MgIn2O4 in Fd-3m, on the lattice of CdIn2O4; PET-OMat-S (machine-learned potential) (remark: without LO-TO splitting); top zone-centre optical mode: 498 cm-1
SrHg2As2 in P-3m1; PBEsol; DOS near E_F (about ±0.2 eV): 0.080 states/eV per atom